{"formula": "B6P5As", "sg": "Cm, No. 8", "case": "neutral arsenic-on-phosphorus antisite (site 5 of 5), 36-atom host supercell, chemical potentials taken from the elemental phases", "xc": "LDA", "remark": "doubtful: it includes the strain energy of another functional's geometry", "formation energy [eV]": 0.86}